| Crystal | Case | Theory | Remark | Segregation energy from substitutional solution in bulk tungsten (negative when the solute is bound) [eV] |
|---|---|---|---|---|
| Mo at the Σ5 (210)[001] symmetric tilt grain boundary in bcc W | substituting for W 1.0 Å from the boundary plane, one solute atom per 0.90 nm² | r2SCAN | this method missed its lab check | -0.12 |